Crystal  System  Theory  Remark  Result
low-density amorphous structure of InGaZnO$_{4}$ at 5.24 grams per cubic centimetre  O atom (neighbours Ga at 1.91 Å (which has 5 O), In at 2.03 Å (5 O), In at 2.15 Å (7 O), In at 2.51 Å (6 O)), undefected host, quenched structure no. 2, broadening width 1 eV, energies corrected to reproduce the experimental peak in ZnO  r2SCAN with half a core hole  such values missed their lab check; a learned potential made the glass  onset energy of the oxygen K-edge NEXAFS spectrum at the 0.25 Mb level 531.31 eV; centre of gravity of the oxygen K-edge X-ray absorption spectrum over 528–548 eV 538.81 eV; location of the 1st of 4 maxima in the O K-edge absorption cross-section 534.3 eV; position of the 2nd of 4 oxygen K-edge absorption peaks 536.1 eV; O K-edge absorption peak energy (3rd of 4 peaks) 540.9 eV; E$_{peak}$ (O K-edge XAS, peak 4 of 4) 544.2 eV
amorphous In-Ga-Zn oxide (In:Ga:Zn = 3:2:1)  O atom (neighbours Ga at 2.00 Å (which has 6 O), Zn at 2.02 Å (4 O), In at 2.19 Å (5 O), In at 2.35 Å (5 O)), defect-free, quenched sample 2, 1 eV broadening, energy scale calibrated to ZnO's measured peak  r2SCAN with a full core hole  such values missed their lab check; a learned potential made the glass  onset energy of the oxygen K-edge NEXAFS spectrum at the 0.25 Mb level 531.27 eV; centre of gravity of the oxygen K-edge X-ray absorption spectrum over 528–548 eV 538.28 eV; location of the 1st of 3 maxima in the O K-edge absorption cross-section 532.4 eV; position of the 2nd of 3 oxygen K-edge absorption peaks 534.6 eV; O K-edge absorption peak energy (3rd of 3 peaks) 539.5 eV
a-InZnO (In:Zn = 5:1)  O atom (neighbours In at 2.10 Å (which has 5 O), In at 2.12 Å (5 O), In at 2.18 Å (6 O), In at 2.54 Å (6 O)), undefected host, quenched structure no. 4, broadening width 1 eV, energies corrected to reproduce the experimental peak in ZnO  r2SCAN with half a core hole  such values missed their lab check; a learned potential made the glass  onset energy of the oxygen K-edge NEXAFS spectrum at the 0.25 Mb level 531.21 eV; centre of gravity of the oxygen K-edge X-ray absorption spectrum over 528–548 eV 538.33 eV; location of the 1st of 4 maxima in the O K-edge absorption cross-section 533.3 eV; position of the 2nd of 4 oxygen K-edge absorption peaks 536.9 eV; O K-edge absorption peak energy (3rd of 4 peaks) 538.9 eV; E$_{peak}$ (O K-edge XAS, peak 4 of 4) 541.1 eV
amorphous Ga-Zn oxide (Ga:Zn = 1:1)  O atom (neighbours Ga at 1.82 Å (which has 4 O), Ga at 1.93 Å (5 O), Zn at 2.01 Å (4 O); 1.91 Å from the defect) at an O vacancy (charge +2; the missing O was bonded to 2 Ga and 1 Zn; nearest metals Zn at 2.1 Å, Ga at 2.1 Å, Ga at 2.5 Å, Ga at 3.1 Å and Ga at 3.7 Å), 1 eV broadening, energy scale calibrated to ZnO's measured peak  r2SCAN with a full core hole  such values missed their lab check; a learned potential made the glass; includes a lasting rearrangement of the glass  onset energy of the oxygen K-edge NEXAFS spectrum at the 0.25 Mb level 532.21 eV; centre of gravity of the oxygen K-edge X-ray absorption spectrum over 528–548 eV 538.64 eV; location of the 1st of 3 maxima in the O K-edge absorption cross-section 534.6 eV; position of the 2nd of 3 oxygen K-edge absorption peaks 539.9 eV; O K-edge absorption peak energy (3rd of 3 peaks) 542.1 eV
a-GaZnO (Ga:Zn = 1:2)  O atom (neighbours Ga at 1.84 Å (which has 4 O), Zn at 1.92 Å (4 O), Zn at 1.92 Å (4 O)), undefected host, quenched structure no. 6, broadening width 1 eV, energies corrected to reproduce the experimental peak in ZnO  LAK with a full core hole on r2SCAN geometries  such values missed their lab check; a learned potential made the glass  onset energy of the oxygen K-edge NEXAFS spectrum at the 0.25 Mb level 532.03 eV; centre of gravity of the oxygen K-edge X-ray absorption spectrum over 528–548 eV 538.57 eV; location of the 1st of 2 maxima in the O K-edge absorption cross-section 534.3 eV; position of the 2nd of 2 oxygen K-edge absorption peaks 538.5 eV
a-InGaZnO (In:Ga:Zn = 4:2:3)  O atom (neighbours Ga at 1.92 Å (which has 4 O), Zn at 1.94 Å (4 O), Ga at 1.98 Å (5 O), In at 2.63 Å (5 O); 3.35 Å from the defect) at an O vacancy (charge 0; the missing O was bonded to 2 In and 1 Ga; nearest metals Ga at 1.4 Å, In at 1.8 Å, In at 2.3 Å, Zn at 2.7 Å and Zn at 3.4 Å), spectral broadening 1 eV, measured ZnO peak used as the energy calibration standard  LAK with a full core hole on r2SCAN geometries  such values missed their lab check; a learned potential made the glass  onset energy of the oxygen K-edge NEXAFS spectrum at the 0.25 Mb level 532.27 eV; centre of gravity of the oxygen K-edge X-ray absorption spectrum over 528–548 eV 538.56 eV; location of the 1st of 2 maxima in the O K-edge absorption cross-section 534.7 eV; position of the 2nd of 2 oxygen K-edge absorption peaks 538.3 eV
a-InGaZnO (In:Ga:Zn = 2:1:2)  O atom (neighbours Zn at 2.00 Å (which has 4 O), Zn at 2.08 Å (6 O), In at 2.11 Å (5 O), In at 2.16 Å (5 O); 2.46 Å from the defect) at an O vacancy (charge +2; the missing O was bonded to 2 In and 1 Zn; nearest metals In at 2.3 Å, Zn at 2.6 Å, Zn at 2.8 Å, In at 2.9 Å and Zn at 3.2 Å), spectral broadening 1 eV, measured ZnO peak used as the energy calibration standard  r2SCAN with half a core hole  such values missed their lab check; a learned potential made the glass  onset energy of the oxygen K-edge NEXAFS spectrum at the 0.25 Mb level 531.17 eV; centre of gravity of the oxygen K-edge X-ray absorption spectrum over 528–548 eV 538.57 eV; location of the 1st of 2 maxima in the O K-edge absorption cross-section 535.8 eV; position of the 2nd of 2 oxygen K-edge absorption peaks 539.4 eV
a-InGaZnO (In:Ga:Zn = 1:1:2)  O atom (neighbours Ga at 1.92 Å (which has 4 O), Ga at 1.99 Å (4 O), In at 2.10 Å (5 O), Zn at 2.32 Å (4 O); 3.8 Å from the defect) at an O vacancy (charge +2; the missing O was bonded to 2 Ga and 1 Zn; nearest metals Zn at 1.9 Å, Ga at 2.2 Å, Zn at 2.5 Å, Zn at 2.6 Å and Ga at 2.9 Å), spectral broadening 1 eV, measured ZnO peak used as the energy calibration standard  r2SCAN with half a core hole  such values missed their lab check; a learned potential made the glass; includes a lasting rearrangement of the glass  onset energy of the oxygen K-edge NEXAFS spectrum at the 0.25 Mb level 532.14 eV; centre of gravity of the oxygen K-edge X-ray absorption spectrum over 528–548 eV 538.58 eV; location of the 1st of 2 maxima in the O K-edge absorption cross-section 536.0 eV; position of the 2nd of 2 oxygen K-edge absorption peaks 537.8 eV
a-InGaZnO (In:Ga:Zn = 1:4:1)  O atom (neighbours Ga at 1.84 Å (which has 5 O), Ga at 1.89 Å (5 O), Ga at 2.01 Å (6 O)), undefected host, quenched structure no. 3, broadening width 1 eV, energies corrected to reproduce the experimental peak in ZnO  r2SCAN with half a core hole  such values missed their lab check; a learned potential made the glass  onset energy of the oxygen K-edge NEXAFS spectrum at the 0.25 Mb level 532.74 eV; centre of gravity of the oxygen K-edge X-ray absorption spectrum over 528–548 eV 539.41 eV; location of the 1st of 3 maxima in the O K-edge absorption cross-section 535.2 eV; position of the 2nd of 3 oxygen K-edge absorption peaks 538.0 eV; O K-edge absorption peak energy (3rd of 3 peaks) 540.4 eV
a-InGaO (In:Ga = 1:5)  O atom (of a hydroxyl; neighbours Ga at 2.10 Å (which has 6 O), In at 2.13 Å (6 O), In at 2.33 Å (5 O); H at 0.980 Å; 0.98 Å from the defect) at interstitial H (charge +1; as a hydroxyl; nearest metals Ga at 2.3 Å, In at 2.4 Å, Ga at 2.5 Å, In at 2.7 Å and Ga at 2.8 Å), spectral broadening 1 eV, measured ZnO peak used as the energy calibration standard  r2SCAN with a full core hole  such values missed their lab check; a learned potential made the glass  onset energy of the oxygen K-edge NEXAFS spectrum at the 0.25 Mb level 533.40 eV; centre of gravity of the oxygen K-edge X-ray absorption spectrum over 528–548 eV 539.52 eV; location of the 1st of 3 maxima in the O K-edge absorption cross-section 535.0 eV; position of the 2nd of 3 oxygen K-edge absorption peaks 537.5 eV; O K-edge absorption peak energy (3rd of 3 peaks) 540.0 eV
a-InZnO (In:Zn = 1:5)  O atom (neighbours Zn at 1.97 Å (which has 4 O), Zn at 1.98 Å (4 O), Zn at 2.09 Å (4 O), In at 2.10 Å (6 O)), undefected host, quenched structure no. 6, broadening width 1 eV, energies corrected to reproduce the experimental peak in ZnO  LAK with a full core hole on r2SCAN geometries  such values missed their lab check; a learned potential made the glass  onset energy of the oxygen K-edge NEXAFS spectrum at the 0.25 Mb level 532.12 eV; centre of gravity of the oxygen K-edge X-ray absorption spectrum over 528–548 eV 538.65 eV; location of the 1st of 4 maxima in the O K-edge absorption cross-section 533.7 eV; position of the 2nd of 4 oxygen K-edge absorption peaks 537.9 eV; O K-edge absorption peak energy (3rd of 4 peaks) 543.5 eV; E$_{peak}$ (O K-edge XAS, peak 4 of 4) 547.2 eV
a-InGaZnO (In:Ga:Zn = 2:1:3)  O atom (neighbours Ga at 1.91 Å (which has 4 O), Zn at 2.02 Å (4 O), Zn at 2.07 Å (4 O), In at 2.21 Å (6 O)), undefected host, quenched structure no. 3, broadening width 1 eV, energies corrected to reproduce the experimental peak in ZnO  r2SCAN with a full core hole  such values missed their lab check; a learned potential made the glass  onset energy of the oxygen K-edge NEXAFS spectrum at the 0.25 Mb level 532.32 eV; centre of gravity of the oxygen K-edge X-ray absorption spectrum over 528–548 eV 538.32 eV; location of the 1st of 2 maxima in the O K-edge absorption cross-section 534.3 eV; position of the 2nd of 2 oxygen K-edge absorption peaks 536.9 eV
a-InGaO (In:Ga = 2:1)  O atom (neighbours Ga at 2.00 Å (which has 5 O), In at 2.03 Å (5 O), In at 2.22 Å (6 O); 2.71 Å from the defect) at an O vacancy (charge 0; the missing O was bonded to 2 In and 1 Ga; nearest metals In at 1.7 Å, Ga at 1.9 Å, In at 2.4 Å, In at 3.4 Å and In at 3.4 Å), spectral broadening 1 eV, measured ZnO peak used as the energy calibration standard  LAK with a full core hole on r2SCAN geometries  such values missed their lab check; a learned potential made the glass; it may ionize in a larger cell  onset energy of the oxygen K-edge NEXAFS spectrum at the 0.25 Mb level 530.89 eV; centre of gravity of the oxygen K-edge X-ray absorption spectrum over 528–548 eV 538.20 eV; location of the 1st of 3 maxima in the O K-edge absorption cross-section 533.3 eV; position of the 2nd of 3 oxygen K-edge absorption peaks 537.6 eV; O K-edge absorption peak energy (3rd of 3 peaks) 545.3 eV
a-InGaZnO (In:Ga:Zn = 3:1:2)  O atom (neighbours Ga at 1.90 Å (which has 5 O), Zn at 1.99 Å (4 O), Zn at 2.08 Å (5 O), In at 2.48 Å (6 O)), undefected host, quenched structure no. 5, broadening width 1 eV, energies corrected to reproduce the experimental peak in ZnO  r2SCAN with half a core hole  such values missed their lab check; a learned potential made the glass  onset energy of the oxygen K-edge NEXAFS spectrum at the 0.25 Mb level 532.19 eV; centre of gravity of the oxygen K-edge X-ray absorption spectrum over 528–548 eV 538.84 eV; location of the 1st of 2 maxima in the O K-edge absorption cross-section 534.9 eV; position of the 2nd of 2 oxygen K-edge absorption peaks 538.8 eV
a-InZnO (In:Zn = 1:1)  O atom (neighbours Zn at 1.97 Å (which has 4 O), In at 2.09 Å (4 O), In at 2.16 Å (6 O), Zn at 2.23 Å (4 O); 2.84 Å from the defect) at an O vacancy (charge 0; the missing O was bonded to 3 In; nearest metals In at 2.0 Å, In at 2.3 Å, In at 2.6 Å, Zn at 3.2 Å and Zn at 3.3 Å), spectral broadening 1 eV, measured ZnO peak used as the energy calibration standard  r2SCAN with a full core hole  such values missed their lab check; a learned potential made the glass; it may ionize in a larger cell  onset energy of the oxygen K-edge NEXAFS spectrum at the 0.25 Mb level 531.22 eV; centre of gravity of the oxygen K-edge X-ray absorption spectrum over 528–548 eV 538.50 eV; location of the 1st of 4 maxima in the O K-edge absorption cross-section 534.5 eV; position of the 2nd of 4 oxygen K-edge absorption peaks 540.3 eV; O K-edge absorption peak energy (3rd of 4 peaks) 544.4 eV; E$_{peak}$ (O K-edge XAS, peak 4 of 4) 547.2 eV
a-InGaZnO (In:Ga:Zn = 4:1:1)  O atom (neighbours In at 2.10 Å (which has 5 O), In at 2.12 Å (6 O), In at 2.16 Å (6 O), In at 2.24 Å (6 O)), undefected host, quenched structure no. 2, broadening width 1 eV, energies corrected to reproduce the experimental peak in ZnO  r2SCAN with half a core hole  such values missed their lab check; a learned potential made the glass  onset energy of the oxygen K-edge NEXAFS spectrum at the 0.25 Mb level 531.55 eV; centre of gravity of the oxygen K-edge X-ray absorption spectrum over 528–548 eV 538.72 eV; location of the 1st of 4 maxima in the O K-edge absorption cross-section 533.4 eV; position of the 2nd of 4 oxygen K-edge absorption peaks 536.5 eV; O K-edge absorption peak energy (3rd of 4 peaks) 539.3 eV; E$_{peak}$ (O K-edge XAS, peak 4 of 4) 546.4 eV
amorphous In-Zn oxide (In:Zn = 1:2)  O atom (neighbours Zn at 2.04 Å (which has 4 O), In at 2.12 Å (5 O), In at 2.16 Å (6 O), In at 2.25 Å (6 O)), defect-free, quenched sample 1, 1 eV broadening, energy scale calibrated to ZnO's measured peak  r2SCAN with half a core hole  such values missed their lab check; a learned potential made the glass  onset energy of the oxygen K-edge NEXAFS spectrum at the 0.25 Mb level 531.51 eV; centre of gravity of the oxygen K-edge X-ray absorption spectrum over 528–548 eV 538.40 eV; location of the 1st of 2 maxima in the O K-edge absorption cross-section 534.7 eV; position of the 2nd of 2 oxygen K-edge absorption peaks 538.1 eV
a-InGaZnO (In:Ga:Zn = 1:3:6)  O atom (neighbours Ga at 1.96 Å (which has 4 O), Ga at 1.98 Å (4 O), Zn at 1.98 Å (4 O), Zn at 2.24 Å (4 O); 2.81 Å from the defect) at an O vacancy (charge +2; the missing O was bonded to 2 Ga and 2 Zn; nearest metals Zn at 2.1 Å, Ga at 2.5 Å, Zn at 2.5 Å, Ga at 3.3 Å and Ga at 3.3 Å), spectral broadening 1 eV, measured ZnO peak used as the energy calibration standard  r2SCAN with a full core hole  such values missed their lab check; a learned potential made the glass; includes a lasting rearrangement of the glass  onset energy of the oxygen K-edge NEXAFS spectrum at the 0.25 Mb level 532.46 eV; centre of gravity of the oxygen K-edge X-ray absorption spectrum over 528–548 eV 538.49 eV; location of the 1st of 3 maxima in the O K-edge absorption cross-section 534.1 eV; position of the 2nd of 3 oxygen K-edge absorption peaks 537.4 eV; O K-edge absorption peak energy (3rd of 3 peaks) 545.5 eV
a-InGaZnO (In:Ga:Zn = 2:2:1)  O atom (neighbours Ga at 1.95 Å (which has 5 O), Ga at 2.05 Å (5 O), In at 2.19 Å (5 O), In at 2.29 Å (6 O)), undefected host, quenched structure no. 7, broadening width 1 eV, energies corrected to reproduce the experimental peak in ZnO  r2SCAN with half a core hole  such values missed their lab check; a learned potential made the glass  onset energy of the oxygen K-edge NEXAFS spectrum at the 0.25 Mb level 532.17 eV; centre of gravity of the oxygen K-edge X-ray absorption spectrum over 528–548 eV 538.91 eV; location of the 1st of 3 maxima in the O K-edge absorption cross-section 534.9 eV; position of the 2nd of 3 oxygen K-edge absorption peaks 537.8 eV; O K-edge absorption peak energy (3rd of 3 peaks) 541.9 eV
a-InGaZnO (In:Ga:Zn = 10:1:1)  O atom (neighbours Ga at 1.88 Å (which has 5 O), Zn at 1.93 Å (4 O), In at 2.13 Å (5 O); 1.88 Å from the defect) at an O vacancy (charge +2; the missing O was bonded to 2 In and 1 Zn; nearest metals Zn at 2.2 Å, In at 2.3 Å, In at 2.9 Å, Ga at 3.0 Å and In at 3.6 Å), spectral broadening 1 eV, measured ZnO peak used as the energy calibration standard  r2SCAN with half a core hole  such values missed their lab check; a learned potential made the glass  onset energy of the oxygen K-edge NEXAFS spectrum at the 0.25 Mb level 531.61 eV; centre of gravity of the oxygen K-edge X-ray absorption spectrum over 528–548 eV 538.74 eV; location of the 1st of 5 maxima in the O K-edge absorption cross-section 534.7 eV; position of the 2nd of 5 oxygen K-edge absorption peaks 536.7 eV; O K-edge absorption peak energy (3rd of 5 peaks) 539.0 eV; E$_{peak}$ (O K-edge XAS, peak 4 of 5) 542.5 eV
a-InGaO (In:Ga = 1:2)  O atom (neighbours Ga at 1.80 Å (which has 4 O), Ga at 1.86 Å (5 O), In at 2.33 Å (6 O); 2.6 Å from the defect) at an O vacancy (charge 0; the missing O was bonded to 3 Ga; nearest metals Ga at 1.6 Å, Ga at 2.0 Å, Ga at 2.1 Å, In at 3.3 Å and Ga at 3.4 Å), spectral broadening 1 eV, measured ZnO peak used as the energy calibration standard  r2SCAN with a full core hole  such values missed their lab check; a learned potential made the glass; includes a lasting rearrangement of the glass  onset energy of the oxygen K-edge NEXAFS spectrum at the 0.25 Mb level 531.91 eV; centre of gravity of the oxygen K-edge X-ray absorption spectrum over 528–548 eV 538.61 eV; location of the 1st of 2 maxima in the O K-edge absorption cross-section 534.3 eV; position of the 2nd of 2 oxygen K-edge absorption peaks 538.2 eV
a-InGaZnO (In:Ga:Zn = 2:1:1)  O atom (neighbours Ga at 1.83 Å (which has 4 O), Zn at 1.90 Å (4 O), In at 2.11 Å (6 O)), undefected host, quenched structure no. 7, broadening width 1 eV, energies corrected to reproduce the experimental peak in ZnO  r2SCAN with a full core hole  such values missed their lab check; a learned potential made the glass  onset energy of the oxygen K-edge NEXAFS spectrum at the 0.25 Mb level 532.29 eV; centre of gravity of the oxygen K-edge X-ray absorption spectrum over 528–548 eV 538.79 eV; location of the 1st of 3 maxima in the O K-edge absorption cross-section 533.6 eV; position of the 2nd of 3 oxygen K-edge absorption peaks 536.0 eV; O K-edge absorption peak energy (3rd of 3 peaks) 538.5 eV
a-InGaZnO (In:Ga:Zn = 1:3:2)  O atom (neighbours Ga at 1.84 Å (which has 4 O), Ga at 1.87 Å (4 O), In at 2.15 Å (5 O)), undefected host, quenched structure no. 6, broadening width 1 eV, energies corrected to reproduce the experimental peak in ZnO  r2SCAN with a full core hole  such values missed their lab check; a learned potential made the glass  onset energy of the oxygen K-edge NEXAFS spectrum at the 0.25 Mb level 532.79 eV; centre of gravity of the oxygen K-edge X-ray absorption spectrum over 528–548 eV 538.60 eV; location of the 1st of 2 maxima in the O K-edge absorption cross-section 534.3 eV; position of the 2nd of 2 oxygen K-edge absorption peaks 536.7 eV
amorphous In-Ga-Zn oxide (In:Ga:Zn = 3:1:1)  O atom (of a hydroxyl; neighbours Ga at 1.88 Å (which has 4 O), Zn at 2.15 Å (5 O), In at 2.32 Å (6 O); H at 1.023 Å; 1.02 Å from the defect) at interstitial H (charge +1; as a hydroxyl; nearest metals In at 2.5 Å, Ga at 2.6 Å, Zn at 2.6 Å, In at 2.6 Å and In at 2.7 Å), 1 eV broadening, energy scale calibrated to ZnO's measured peak  r2SCAN with a full core hole  such values missed their lab check; a learned potential made the glass  onset energy of the oxygen K-edge NEXAFS spectrum at the 0.25 Mb level 533.68 eV; centre of gravity of the oxygen K-edge X-ray absorption spectrum over 528–548 eV 539.94 eV; location of the 1st of 2 maxima in the O K-edge absorption cross-section 535.8 eV; position of the 2nd of 2 oxygen K-edge absorption peaks 539.5 eV
a-InGaZnO (In:Ga:Zn = 1:2:1)  O atom (neighbours Ga at 1.85 Å (which has 4 O), In at 2.01 Å (5 O), In at 2.09 Å (5 O)), undefected host, quenched structure no. 5, broadening width 1 eV, energies corrected to reproduce the experimental peak in ZnO  r2SCAN with a full core hole  such values missed their lab check; a learned potential made the glass  onset energy of the oxygen K-edge NEXAFS spectrum at the 0.25 Mb level 532.06 eV; centre of gravity of the oxygen K-edge X-ray absorption spectrum over 528–548 eV 538.88 eV; location of the 1st of 4 maxima in the O K-edge absorption cross-section 534.4 eV; position of the 2nd of 4 oxygen K-edge absorption peaks 537.3 eV; O K-edge absorption peak energy (3rd of 4 peaks) 541.1 eV; E$_{peak}$ (O K-edge XAS, peak 4 of 4) 543.7 eV
a-InGaO (In:Ga = 1:1)  O atom (neighbours Ga at 1.82 Å (which has 4 O), Ga at 1.86 Å (5 O), In at 2.09 Å (5 O)), undefected host, quenched structure no. 6, broadening width 1 eV, energies corrected to reproduce the experimental peak in ZnO  r2SCAN with half a core hole  such values missed their lab check; a learned potential made the glass  onset energy of the oxygen K-edge NEXAFS spectrum at the 0.25 Mb level 532.81 eV; centre of gravity of the oxygen K-edge X-ray absorption spectrum over 528–548 eV 539.05 eV; location of the 1st of 3 maxima in the O K-edge absorption cross-section 537.2 eV; position of the 2nd of 3 oxygen K-edge absorption peaks 538.6 eV; O K-edge absorption peak energy (3rd of 3 peaks) 544.2 eV
a-GaZnO (Ga:Zn = 2:1)  O atom (neighbours Ga at 1.87 Å (which has 4 O), Ga at 1.90 Å (4 O), Ga at 1.91 Å (4 O); 2.51 Å from the defect) at an O vacancy (charge 0; the missing O was bonded to 2 Ga and 1 Zn; nearest metals Ga at 1.6 Å, Zn at 1.8 Å, Ga at 2.3 Å, Ga at 2.5 Å and Zn at 3.4 Å), spectral broadening 1 eV, measured ZnO peak used as the energy calibration standard  r2SCAN with a full core hole  such values missed their lab check; a learned potential made the glass  onset energy of the oxygen K-edge NEXAFS spectrum at the 0.25 Mb level 533.18 eV; centre of gravity of the oxygen K-edge X-ray absorption spectrum over 528–548 eV 538.57 eV; location of the 1st of 2 maxima in the O K-edge absorption cross-section 534.7 eV; position of the 2nd of 2 oxygen K-edge absorption peaks 536.5 eV
amorphous In$_{2}$O$_{3}$  O atom (neighbours In at 2.12 Å (which has 6 O), In at 2.14 Å (6 O), In at 2.16 Å (5 O)), undefected host, quenched structure no. 6, broadening width 1 eV, energies corrected to reproduce the experimental peak in ZnO  LAK with a full core hole on r2SCAN geometries  such values missed their lab check; a learned potential made the glass  onset energy of the oxygen K-edge NEXAFS spectrum at the 0.25 Mb level 531.19 eV; centre of gravity of the oxygen K-edge X-ray absorption spectrum over 528–548 eV 537.86 eV; location of the 1st of 2 maxima in the O K-edge absorption cross-section 533.1 eV; position of the 2nd of 2 oxygen K-edge absorption peaks 538.3 eV
amorphous Ga$_{2}$O$_{3}$  O atom (neighbours Ga at 1.81 Å (which has 4 O), Ga at 1.82 Å (4 O), Ga at 1.92 Å (3 O); 3.01 Å from the defect) at an O vacancy (charge 0; the missing O was bonded to 3 Ga; nearest metals Ga at 1.6 Å, Ga at 1.6 Å, Ga at 2.7 Å, Ga at 3.1 Å and Ga at 3.6 Å), spectral broadening 1 eV, measured ZnO peak used as the energy calibration standard  LAK with a full core hole on r2SCAN geometries  such values missed their lab check; a learned potential made the glass  onset energy of the oxygen K-edge NEXAFS spectrum at the 0.25 Mb level 532.91 eV; centre of gravity of the oxygen K-edge X-ray absorption spectrum over 528–548 eV 539.01 eV; location of the 1st of 2 maxima in the O K-edge absorption cross-section 536.0 eV; position of the 2nd of 2 oxygen K-edge absorption peaks 546.2 eV
a-GaZnO (Ga:Zn = 5:1)  O atom (neighbours Ga at 1.82 Å (which has 4 O), Ga at 1.91 Å (5 O), Ga at 2.01 Å (6 O)), undefected host, quenched structure no. 7, broadening width 1 eV, energies corrected to reproduce the experimental peak in ZnO  r2SCAN with half a core hole  such values missed their lab check; a learned potential made the glass  onset energy of the oxygen K-edge NEXAFS spectrum at the 0.25 Mb level 533.00 eV; centre of gravity of the oxygen K-edge X-ray absorption spectrum over 528–548 eV 539.52 eV; location of the 1st of 3 maxima in the O K-edge absorption cross-section 535.4 eV; position of the 2nd of 3 oxygen K-edge absorption peaks 538.7 eV; O K-edge absorption peak energy (3rd of 3 peaks) 540.0 eV